DFT results

Compound  System  Theory  Remark  Energy of the transition state less that on the clean surface, both relative to the gas [eV]
reaction Ru(Me-amd)2(CO)2* → Ru(Me-amd)(CO)2* + Me-amd* on Ru(0001) precovered with 5.0 H per nm²  1.59 nm² cell, Me-amd: N,N'-dimethylacetamidinate  rev-vdW-DF2  this method missed its lab check on clean surfaces' barriers; the search may have missed a lower arrangement of the layer; the clean surface was searched harder than the layer  0.26
the reaction SiH(CH3)3* → Si(CH3)3* + H* on Mo(110) precovered with 10.7 F per nm²  1.12 nm² cell  rev-vdW-DF2  this method missed its lab check on clean surfaces' barriers; the layer has a lower arrangement that the search missed; the layer rearranges into a higher form than its reference, and a lower one may exist; the clean surface's value is doubtful; it binds differently on the clean surface  -0.68
the reaction CH3OH* → CH3* + OH* on Ir(111) precovered with 1.9 acac per nm²  1.61 nm² cell, acac: acetylacetonate  rev-vdW-DF2  this method missed its lab check on clean surfaces' barriers; the barrier may be too high, as the path starts above the reactants' lowest state; only an estimate, as no saddle converged; the clean surface's cell may differ in width  -0.20
H loss from adsorbed CH3CH(CH3)OH to give CH3CH(CH2)OH* and H* on Rh(111) after preadsorption of 1.9 C5H5 per nm²  1.57 nm² cell  RPBE//rev-vdW-DF2  the clean surface's cell may differ in width  0.51
SiHCl3* dissociation to SiHCl2* + Cl* on the (111) face of Si-terminated CoSi2 carrying 1.3 ⁱPr-amd per nm²  1.49 nm² cell, iPr-amd: N,N'-diisopropylacetamidinate  optB88-vdW//rev-vdW-DF2  the same calculation in rev-vdW-DF2 missed its lab check on clean surfaces' barriers; the clean surface's cell may differ in width; it binds differently on the clean surface  -0.16
the reaction SiH4* → SiH3* + H* on Si-terminated Mo3Si(110) precovered with 17.7 F per nm²  1.35 nm² cell  optB88-vdW//rev-vdW-DF2  the same calculation in rev-vdW-DF2 missed its lab check on clean surfaces' barriers; the barrier may be too high, as the path starts above the reactants' lowest state; the surface itself rearranges; the layer rearranges into a higher form than its reference, and a lower one may exist; it binds differently on the clean surface  3.05